Computed values

Ga4AlBN6 (R3) / r2SCAN+D4 (remark: without LO-TO splitting) / highest-frequency Γ mode without LO–TO splitting: 811 1/cm
TiHfMg$_{2}$O$_{6}$ (#146), uniaxially strained by -0.75% along [0001] / PBEsol (remark: without LO-TO splitting) / highest-frequency Γ mode without LO–TO splitting: 762 1/cm
CdHg2Zn2Se5 (I-4m2), -2% biaxial strain in the (001) plane / PBEsol (remark: without LO-TO splitting) / highest-frequency Γ mode without LO–TO splitting: 219 1/cm
Ga$_{2}$Mg$_{2}$O$_{5}$ (#160) / r2SCAN (remark: without LO-TO splitting) / highest-frequency Γ mode without LO–TO splitting: 699 1/cm
L12 Ir$_{3}$Ta, 2 GPa / PBEsol (remark: without LO-TO splitting) / highest-frequency Γ mode without LO–TO splitting: 182 1/cm
Mo$_{4}$WNb$_{3}$ (#123) / PET-MAD-S 1.6 (machine-learned potential) (remark: without LO-TO splitting) / highest-frequency Γ mode without LO–TO splitting: 242 1/cm
GaFe$_{5}$ (#65), under biaxial strain of +1.6% in the (001) plane, other dimensions fixed / r2SCAN (remark: without LO-TO splitting) / highest-frequency Γ mode without LO–TO splitting: 284 1/cm
TlPSSe2 (Immm) / B3PW91 (remark: without LO-TO splitting) / highest-frequency Γ mode without LO–TO splitting: 525 1/cm
CaRaBaSeO$_{6}$ (#216) / PET-MAD-S 1.6 (machine-learned potential) (remark: without LO-TO splitting) / highest-frequency Γ mode without LO–TO splitting: 680 1/cm
GaPtHf (#187) / HSE06 (remark: without LO-TO splitting) / highest-frequency Γ mode without LO–TO splitting: 238 1/cm
Hg$_{3}$CdTe$_{4}$ (#121) / PBEsol (remark: without LO-TO splitting) / highest-frequency Γ mode without LO–TO splitting: 150 1/cm
Ag$_{3}$AuSc$_{4}$ (#123) / PBEsol (remark: without LO-TO splitting) / highest-frequency Γ mode without LO–TO splitting: 230 1/cm